formula, symmetry, case, theory, remark, result, experiment
orthorhombic Pd3Cu13, "Amm2, no. 38", "neutral Pd on the Cu site (Pd(Cu)) (site 5 of 7), Pd-rich environment, 32 atoms per supercell", LDA, doubtful: it includes the strain energy of another functional's geometry, defect formation energy -0.28 eV, -
cubic VCo2Ga(110) surface, "Fm-3m, no. 225", slab thickness = 4.0 Å, PBEsol, -, magnetic moment per atom 0.00 μB/atom, -
La2Au3Ag, Fmmm, "In substituting for Au (site 1 of 2), 1 in 18", HSE03, -, DOS within ~0.4 eV of EF 0.635 states/eV per atom, -
Ba3Al2GeSi, -, "(100)-oriented film, around 11 Å in thickness, indices relative to the ordered structure's axes, outermost Al exchanged for Mg", vdW-DF2, -, DOS within ~0.2 eV of EF 0.553 states/eV per atom, -
tetragonal Rb2SrCaAs2, "P-4m2, no. 115", "Sb atom occupying an As lattice site (Sb(As)), 1 in every 8 substituted", r²SCAN, -, lattice constant a 5.333 Å; c 8.053 Å; mean distance between the dopant and its 4 nearest neighbours 3.235 Å; ΔV_atom/V_atom 2.189 %, -
La2NiSb, Pnma, -, SevenNet-0 (machine-learned potential), -, incompressibility 56 GPa, -
CaCuBi, Pnma, "(010) surface, 9.2 Å film", r²SCAN, doubtful, surface energy γ 0.75 J m-2, -
orthorhombic SrAu2Ge2, "Cmme, no. 67", "Al atom occupying a Ge lattice site (Al(Ge)) (4-fold site), 1 in every 12 substituted", PET-OMat-S (machine-learned potential), -, substitution energy E_sub -0.38 eV, -
Ba3Zn2Ge4, C2/m, -, PET-OMat-S (machine-learned potential), -, modulus of rigidity (Hill average) 29.42 GPa; Young's modulus (Voigt–Reuss–Hill average) 71.01 GPa; VRH Poisson's ratio 0.207; longitudinal wave speed cL in a polycrystal 3.825 km/s; transverse wave speed cT in a polycrystalline solid 2.326 km/s; ΘD (elastic) 251.1 K, -
Rh4NiZn, -, "(100)-oriented film, around 13 Å in thickness, indices relative to the ordered structure's axes, outermost Ni exchanged for Co", PBEsol, -, magnetic moment per atom 0.15 μB/atom, -
tetragonal Cs2TeI4, "I4/mmm, no. 139", "neutral Te vacancy (V(Te)), 28 atoms per supercell, pure elements as reference", MACE-MPA-0 (machine-learned potential), -, defect formation energy 1.06 eV, -
monoclinic La6SbBi5, "C2/m, no. 12", -, HSE06, -, DOS within ~0.4 eV of EF 0.100 states/eV per atom, -
rock-salt GaAs, -, -, PBEsol, -, DOS within ~0.4 eV of EF 0.501 states/eV per atom, -
Co3NiSi2, Pmn21, "neutral Ni-on-Si antisite (next to 8 Co and 2 Ni), 24-atom cell, from the pure elements", SOGGA, doubtful: it includes the strain energy of another functional's geometry, defect formation energy 2.61 eV, -
LaFe, R-3m, "(11-20) surface, 3.9 Å film", HSEsol, "doubtful: the run may have ended in a false, metastable or unconverged electronic or spin state", magnetic moment per atom 0.76 μB/atom, -
Hf4TiC5, I4/m, "(100) surface, 3.6 Å film", PBEsol, -, surface energy γ 2.77 J m-2, -
orthorhombic HgGeSe, "Pmn21, no. 31", -, PET-OMat-S (machine-learned potential), doubtful: it relaxed to a cell whose proportions differ from the given one's by over 8%, atomic volume 29.1 Å³/atom, -
Zr4Ni7PdSb4, Pm, middle pair, HSE12s, doubtful: it includes the strain energy of another functional's geometry, defect pairing energy (negative when pairing is favourable) -0.038 eV, -
2H-WSe2, -, "Si atom occupying a W lattice site (Si(W)), 1 in every 8 substituted", rVV10, -, lattice constant a 3.400 Å; c 13.02 Å; mean distance between the dopant and its 6 nearest neighbours 2.542 Å; ΔV_atom/V_atom 1.581 %, -
CaMg3B16, Pm, -, MACE-MPA-0 (machine-learned potential), -, atomic volume 9.1 Å³/atom, -
orthorhombic VCoAs(001) surface, "Pnma, no. 62", slab thickness = 10.3 Å, PBEsol+SOC, -, work function φ 4.31 eV, -
monoclinic SnGe5Te6, "Pm, no. 6", "neutral Te self-interstitial (Te(i)), 24 atoms per supercell, pure elements as reference", r²SCAN, -, defect formation energy 2.37 eV, -
RbAgO2, Cmcm, "(100) surface, 7.0 Å film", HSE06, -, mean nearest-neighbour (NN) spacing 2.165 Å; extent of the slab's atomic coordinates along the surface normal 4.583 Å; shortest interatomic distance 1.979 Å, -
CoPd2, Immm, "(010) surface, 9.2 Å film", r²SCAN, -, mean nearest-neighbour (NN) spacing 2.607 Å; extent of the slab's atomic coordinates along the surface normal 7.556 Å; shortest interatomic distance 2.574 Å, -
monoclinic PtCuZn3, "C2/c, no. 15", -, vdW-DF2, -, DOS within ~0.4 eV of EF 0.290 states/eV per atom, -
tetragonal CaCoNiGe2, "I-4m2, no. 119", -, r²SCAN+rVV10, -, magnetic moment per atom 0.22 μB/atom, -
W2Mo3AlN6, P3m1, "neutral Mo vacancy (site 3 of 3), 48-atom cell", r²SCAN+SOC, -, DOS within ~0.4 eV of EF 0.522 states/eV per atom, -
CuCr2O4, Fd-3m, "neutral O interstitial, 28-atom cell, from the pure elements", PBEsol, -, defect formation energy 1.96 eV, -
CsAgC2, P42/mmc, "neutral H interstitial, 32-atom cell, from the pure elements", PBEsol, -, defect formation energy 1.02 eV, -
triclinic Sn2PbGe2STe4, "P1, no. 1", -, SOGGA, -, optical transition energy (median) 1.809 eV, -
triclinic In4Sn3O12, "P1, no. 1", -, HSE06, -, theoretical largest eigenvalue gap in the neighborhood of the Fermi level 2.819 eV; theoretical HOMO-LUMO gap 2.819 eV, "In4Sn3O12 (phase not stated): optical gap 3.5 eV (film, 1e+21 carriers per cm³, 298 K, rough value, sputtered at room temperature, degenerate n-type, optical transmission)"
Pd5Sn, -, "(110) film, about 9 Å thick ({111} on the underlying cubic axes)", HSEsol, -, DOS within ~0.2 eV of EF 0.395 states/eV per atom, -